1. NH2/NH-terminated β-Si3N4(0001) (6.0 and 6.0 nm⁻², respectively), etch step (*N)2(*NH)Si(NH2) + SF4(g) → (*N)2(*NH)SiF + SF3(NH2)(g) (SF4 replacing NH2), 1.50 nm² cell: r2SCAN+rVV10 difference in zero-point energy between the transition state and the adsorbed state (TS minus adsorbed) -0.01 eV, ZPE correction to E_TS (referenced to separated reactants) 0.02 eV, zero-point energy contribution to the adsorption energy prior to reaction 0.03 eV, zero-point energy correction to the reaction energy, from separated reactants to separated products 0.02 eV
2. hydrogen-terminated silicon (111) with one Si-H bond per top-layer atom, etch step (*Si)Si(OH)3 + HCl(g) → *SiH + SiCl(OH)3(g) (HCl breaking the last Si-Si back bond), 1.15 nm² cell: r2SCAN+rVV10 zero-point energy term ΔZPE in the reaction barrier from the adsorbed state -0.03 eV, zero-point vibrational energy (ZPVE) contribution to the transition state energy relative to isolated reactants 0.01 eV, zero-point contribution to the adsorption energy of the reactant 0.04 eV, zero-point energy correction to the reaction energy from separated reactants to separated products 0.04 eV
3. clean Si(001)-2×1, with one P atom just under the site, reaction SiH2Cl2(g) → SiHCl2* + H* (dissociative adsorption) at the two atoms of one dimer (bare Si and bare Si), 2.36 nm² cell: r2SCAN+rVV10 ZPE shift of the forward reaction barrier, from the adsorbed state -0.01 eV, zero-point vibrational energy (ZPVE) correction to the TS energy, relative to the separated reactants -0.01 eV, ZPE contribution to the adsorption energy of the precursor state before reaction 0.00 eV, ΔZPE of reaction (separated reactants → product) 0.03 eV
4. clean Si(001)-2×1, with its top layer of Ge, reaction Bi (adatom) + Ge (top layer) → Bi (top layer) + Ge (adatom) (an adatom's exchange into the top layer), 2.36 nm² cell: r2SCAN+rVV10 zero-point correction to the activation barrier -0.02 eV, zero-point vibrational energy (ZPVE) correction to the reaction energy 0.00 eV
5. α-cristobalite SiO2(101) with 4.9 single silanols per nm², reaction O-HfCl2(OH)* + H2O → O-HfCl(OH)2* + HCl (co-reactant's ligand exchange; following O-H* + HfCl4 → O-HfCl3* + HCl and then O-HfCl3* + H2O → O-HfCl2(OH)* + HCl; the grafted Hf is bonded to one O and one OH of the surface), 1.63 nm² cell: r2SCAN+rVV10 ZPE shift of the forward reaction barrier, from the adsorbed state -0.16 eV, zero-point vibrational energy (ZPVE) correction to the TS energy, relative to the separated reactants -0.07 eV, ZPE contribution to the adsorption energy of the precursor state before reaction 0.10 eV, zero-point energy correction to the reaction energy from the separated reactants to the separated products -0.09 eV
6. AlN(10-10), with one F on each top Al and one H on each top N, etch step *AlF + *NH + HF(g) + HF(g) → *AlF-F + *NH-H + HF(g) (HF splitting its H-F bond over AlF and NH, with a second HF as the proton's relay), 0.93 nm² cell: r2SCAN+rVV10 zero-point energy term ΔZPE in the reaction barrier from the adsorbed state -0.12 eV, zero-point vibrational energy (ZPVE) contribution to the transition state energy relative to isolated reactants 0.03 eV, ZPE contribution to E_coads of both molecules before reaction 0.15 eV, zero-point energy correction to the reaction energy from separated reactants to separated products 0.04 eV
7. clean Si0.5Ge0.5(001)-(2×1) surface of a layer commensurate with the silicon lattice (−2.0% in-plane strain), reaction SiH2Cl2(g) → SiHCl2* + H* (dissociative adsorption) at the two atoms of one dimer (bare Si and bare Si), 2.36 nm² cell: r2SCAN+rVV10 (remark: one random arrangement of the alloy) ZPE shift of the forward reaction barrier, from the adsorbed state -0.02 eV, zero-point vibrational energy (ZPVE) correction to the TS energy, relative to the separated reactants -0.01 eV, ZPE contribution to the adsorption energy of the precursor state before reaction 0.01 eV, ΔZPE of reaction (separated reactants → product) 0.02 eV
8. clean (2×2)-reconstructed GaAs(111)B surface, reaction Ga(CH3)3(g) → Ga(CH3)2* + CH3* (dissociative adsorption) at two atoms of one trimer (bare As and bare As), 1.66 nm² cell: r2SCAN+rVV10 ZPE shift of the forward reaction barrier, from the adsorbed state 0.00 eV, zero-point vibrational energy (ZPVE) correction to the TS energy, relative to the separated reactants 0.04 eV, ZPE contribution to the adsorption energy of the precursor state before reaction 0.04 eV
9. bare Al(111), reaction MoCl5 → MoCl4* + Cl* (dissociative adsorption), 1.10 nm² cell: r2SCAN+rVV10 ZPE shift of the forward reaction barrier, from the adsorbed state -0.01 eV, zero-point vibrational energy (ZPVE) correction to the TS energy, relative to the separated reactants 0.00 eV, ZPE contribution to the adsorption energy of the precursor state before reaction 0.01 eV, ΔZPE of reaction (separated reactants → product) 0.00 eV
10. Ru(0001) with 8.9 F per nm² on its terrace, etch step *RuF3 + *F → RuF4(g) (the Ru is an adatom, and takes F from the terrace), 1.01 nm² cell: r2SCAN+rVV10 zero-point vibrational energy correction to the reaction barrier from the path's starting geometry -0.01 eV
11. Au(111) with 0.9×10¹⁴ cm⁻² Br adsorbed on the terrace, etch step *AuBr + *Br → AuBr2(g) (the Au is an adatom, and takes Br from the terrace), 1.16 nm² cell: r2SCAN+rVV10 zero-point correction to the activation barrier 0.00 eV
12. (2×1) Ge(100) with one fluorine atom chemisorbed on each atom of the surface dimers, etch step (*Ge)2GeF2 + HF(g) → (*Ge)GeF3 + *GeH (HF breaking the Ge-Ge back bond; once the site has reacted with 1 F2), 1.28 nm² cell: r2SCAN+rVV10 zero-point energy term ΔZPE in the reaction barrier from the adsorbed state -0.04 eV, zero-point vibrational energy (ZPVE) contribution to the transition state energy relative to isolated reactants 0.03 eV, zero-point contribution to the adsorption energy of the reactant 0.07 eV, ΔZPE of reaction, from isolated reactants to product 0.01 eV
13. W(110) with 0.9×10¹⁴ cm⁻² F adsorbed on the terrace, etch step *WOF3 + *F → WOF4(g) (the W is an adatom, and takes F from the terrace), 1.13 nm² cell: r2SCAN+rVV10 zero-point correction to the activation barrier 0.00 eV, ZPE correction to the reaction energy with products fully separated 0.00 eV
14. GaN(0001), with three Cl for every four top Ga atoms, etch step *GaCl2 + HF(g) → *GaCl2-F + H (on 1 N) (HF splitting its H-F bond), 1.05 nm² cell: r2SCAN+rVV10 (remark: the polar slab has an unscreened field; the saddle covers only a later part of the step) difference in zero-point energy between the transition state and the adsorbed state (TS minus adsorbed) -0.07 eV, ZPE correction to E_TS (referenced to separated reactants) 0.00 eV
15. F-covered amorphous HfO2 (6.7 F atoms/nm²), etch step *HfF5 + HCl(g) → *HfF5-Cl + H (on 1 O) (HCl splitting its H-Cl bond), at a site where one Hf atom starts bonded to F at 1.89, F at 2.06, F at 2.09, F at 2.15, F at 2.16, O at 1.96 Å, 1.19 nm² cell: r2SCAN+rVV10 (remark: one patch of a glass that a learned potential made; one site of one small amorphous model; the surface is metastable, as it has a lower form) difference in zero-point energy between the transition state and the adsorbed state (TS minus adsorbed) -0.03 eV, ZPE correction to E_TS (referenced to separated reactants) 0.01 eV, zero-point energy contribution to the adsorption energy prior to reaction 0.04 eV, ΔZPE of reaction (separated reactants → product) 0.12 eV
16. InP(100)-(2×2), ending in P dimers with one H each, etch step *In + *PH2 + HF(g) → *In-F + PH3(g) (HF turning PH2 into PH3; once the site has reacted with 1 HF), 1.39 nm² cell: r2SCAN+rVV10 difference in zero-point energy between the transition state and the adsorbed state (TS minus adsorbed) -0.02 eV, ZPE correction to E_TS (referenced to separated reactants) 0.05 eV, zero-point energy contribution to the adsorption energy prior to reaction 0.08 eV, zero-point energy correction to the reaction energy, from separated reactants to separated products -0.09 eV
17. hydroxylated wurtzite ZnO(0001) with 5.6 bridging OH/nm², reaction O-H* + Sn(OMe)4 → O-Sn(OMe)3* + MeOH (first ligand exchange), 1.08 nm² cell: r2SCAN+rVV10 (remark: other bonds change too; the polar slab has an unscreened field) ZPE shift of the forward reaction barrier, from the adsorbed state -0.12 eV, ZPE contribution to the adsorption energy of the precursor state before reaction 0.10 eV
18. unpassivated Mo(110) surface, reaction W(CO)5* → W(CO)4* + CO* (further dissociation; following W(CO)6 → W(CO)5* + CO*; the grafted W is bonded to four Mo of the surface), 1.12 nm² cell: r2SCAN+rVV10 zero-point correction to the activation barrier (from an intermediate) -0.02 eV
19. (0001) facet of LaF3, ligand transfer F* + TiCl4 → Cl* + TiFCl3, which hands Cl to a top La atom (originally bonded to 9 F), 1.33 nm² cell: r2SCAN+rVV10 (remark: other bonds change too; the saddle may be that of another motion) difference in zero-point energy between the transition state and the adsorbed state (TS minus adsorbed) 0.00 eV, ZPE correction to E_TS (referenced to separated reactants) 0.03 eV
20. a-Al2O3 surface at a coverage of 7.2 F nm⁻², etch step *AlF2 + *O + HF(g) + H2O(g) → *AlF2-F + *O-H + H2O(g) (HF splitting its H-F bond over AlF2 and O, with H2O as the proton's relay), at a site with one Al that starts bonded to F at 1.65, F at 1.72, O at 1.79 and O at 1.82 Å, 1.11 nm² cell: r2SCAN+rVV10 (remark: one patch of a glass that a learned potential made; one site of one small amorphous model; other bonds change too; the saddle covers only a later part of the step; the surface is metastable, as it has a lower form) zero-point energy term ΔZPE in the reaction barrier from the adsorbed state 0.04 eV, zero-point vibrational energy (ZPVE) contribution to the transition state energy relative to isolated reactants 0.23 eV
21. hydroxylated m-ZrO2(001) with 7.5 bridging OH groups per nm², reaction O-H* + O-Hf(NEtMe)3* → (O)2Hf(NEtMe)2* + HNEtMe (later ligand exchange; following O-H* + Hf(NEtMe)4 → O-Hf(NEtMe)3* + HNEtMe; the grafted Hf is bonded to two O and one OH of the surface), 1.07 nm² cell: r2SCAN+rVV10 zero-point correction to the activation barrier -0.09 eV, change in the reaction energy on including ZPE, with the products fully separated 0.03 eV
22. Pt(111) with 0.9×10¹⁴ cm⁻² F adsorbed on the terrace, etch step *PtF5 + *F → PtF6(g) (the Pt is an adatom, and takes F from the terrace), 1.07 nm² cell: r2SCAN+rVV10 (remark: its electronic state is in doubt; other bonds change too) zero-point correction to the activation barrier -0.02 eV
23. NiAl(110) surface carrying 9.7 F atoms per nm² on its terrace, etch step *AlF2 + *F → AlF3(g) (the Al is an adatom, and takes F from the terrace), 0.92 nm² cell: r2SCAN+rVV10 (remark: other bonds change too) zero-point vibrational energy correction to the reaction barrier from the path's starting geometry -0.01 eV, ZPE correction to the reaction energy with products fully separated -0.03 eV
24. 4H-SiC(0001) with single-bilayer steps and hydrogen passivation everywhere but the reaction site, reaction CH3* + H* → CH2* + H2(g) (elimination from an adsorbed fragment; the group's H leaves with the other site's H, and its C atom bonds to that site) at an atom of a step's edge and a top atom bonded to it (C-CH3 and Si-H), 2.62 nm² cell: r2SCAN+rVV10 zero-point correction to the activation barrier -0.17 eV, change in the reaction energy on including ZPE, with the products fully separated -0.27 eV